According to r2SCAN, KY2CuS4 (Cmcm) has an electronic part of the relative permittivity (ε_el) of 5.77, a vibrational part of the static dielectric constant of 7.84, a n of 2.40, a birefringence δ of 0.228, a R (below E_g) of 0.170 and an α_el of 26.7 Å³ per formula unit.